First-principles data

Within r2SCAN, hexagonal TiNi2 (P6_3/mmc, No. 194) is found to have a formation energy of -0.34 eV/atom. Te_Se^× (site 1 of 2) in trigonal Zn3Se2Te (P3m1, No. 156) (24-atom cell) was studied in r2SCAN, where its average outward displacement of the defect's nearest neighbors equals 0.117 Å and its max. displacement of host atoms equals 0.132 Å. RaI3Br (P1) was studied in r2SCAN, where its direction-averaged hole mass m_h (harmonic mean) equals 2.071 mₑ. hexagonal Ru3Ir (0001) (P6_3/mmc, No. 194) (8.6 Å film) was studied in r²SCAN+rVV10, where its electronic density of states near the Fermi level (within about 0.2 eV) equals 1.066 states/eV per atom. monoclinic Fe7Ni3 (100) (C2/m, No. 12) (6.3 Å film) was studied in HSE06 (remark: doubtful: it includes the strain energy of another functional's geometry), where its surface energy γ equals 1.90 J m⁻². A (100) film of Ba2As (about 10 Å thick, with La for the outermost Ba) was studied in HSE06, where its theoretical energy gap equals 0.00 eV. monoclinic MnSbTe (001) (P2_1/c, No. 14) (5.9 Å film) was studied in BEEF-vdW (remark: doubtful: it includes the strain energy of another functional's geometry), where its surface energy γ equals 0.26 J m⁻². Within r2SCAN, tetragonal FeCoHfSi2 (100) (I-4m2, No. 119) (7.5 Å film) is found to have a surface energy γ of 2.87 J m⁻².